Task: estimate the r2SCAN+rVV10 result for Sr2RuC18H18Br6 (P-1, No. 2).
Answer: shear modulus 30 GPa and Young's modulus 73 GPa

Q: What does r²SCAN give for a (31-1)-oriented surface of Cs2MnN4W (Cm, No. 8)?
A: The surface formation energy is 0.48 J m⁻².

Task: estimate the r²SCAN result for NaMgBr3 (Pnma).
Answer: bulk elastic modulus 29 GPa

Q: What does r²SCAN give for Ca5InNi2 (I4/mcm, No. 140)?
A: The magnetic moment is 0.00 μB/atom.

Q: What does r2SCAN, from the optical spectrum give for Ba2NiO4 (I4/mmm)?
A: The plasma frequency ωp of the free electrons is 2.53 eV.

Task: estimate the r²SCAN result for CoSc2RhTe2 (P-4m2).
Answer: shear modulus 62 GPa and Young's modulus 158 GPa

Q: What does phonons at Γ and the response to a field (r2SCAN+rVV10) give for As8Ba2Ce3RaSrTh (C2/m, No. 12) (temperature: 600, bands: hse06, carriers: holes, doping: 19)?
A: The AMSET input static dielectric constant ε0 is 29.0 and the effective polar-mode energy Epo is 23 meV.

Task: estimate the HSE06+D3 result for MgO3Zn2 (Cmc2_1, No. 36).
Answer: magnetic moment 0.00 μB/atom

Q: What does r2SCAN+U give for Co3Mn5O9 (P21) (temperature: 300) (remark: without scattering by spins)?
A: The r2SCAN+U Boltzmann-transport lattice thermal conductivity κl along the highest-κ direction at 300 K is 3.24 W m-1 K-1, the κl,avg (300 K, isotopically pure, BTE, r²SCAN+U) is 2.59 W m-1 K-1, the κph,a (300 K, r2SCAN+U BTE) is 2.37 W m-1 K-1, the lattice thermal conductivity along the b axis at 300 K (BTE, r2SCAN+U) is 3.24 W m-1 K-1 and the lattice thermal conductivity along the c axis at 300 K (BTE, r2SCAN+U) is 2.17 W m-1 K-1.

Task: estimate the HSE06 result for La17O48Sc15 (P-1, No. 2).
Answer: calculated band gap with SOC 5.74 eV

Q: What does DD-RSH-CAM with spin-orbit coupling give for Cs2TeSeS (Cc)?
A: The calculated electronic band gap is 2.37 eV.

Task: estimate the a fit to the RPA's screening (on r2SCAN's bands) result for AlGaO3 (I-4m2, No. 119).
Answer: screening wave vector 1.47 Å⁻¹

Q: What does PBEsol+U, on the structure from r2SCAN+U give for FeTi2NbO8 (Amm2)?
A: The ε∞ is 7.64.

Task: estimate the r²SCAN result for Co3GeSi5 (P4/nmm).
Answer: E_form -0.32 eV atom⁻¹

Q: What does Meep, on r2SCAN give for GeSc2Se (R-3m, No. 166)?
A: The wire-grid polarisation extinction ratio for 365 nm light is 23.3 dB and the wire grid polarizer transmission (365 nm) is 66 %.

Task: estimate the HSEsol result for AsH3Si6 (Cmc2_1, No. 36).
Answer: calculated electronic band gap 1.53 eV